Simulation summary

formula	space group	functional	onset of opposite-spin states below the top of the valence band [eV]	CBM offset between the two spin channels [eV]
Bi₁₇W₃O₃₃	P1	r2SCAN+U	0.24	0.01
Sr₂YbPaO₆	R-3m	r2SCAN	0.44	2.03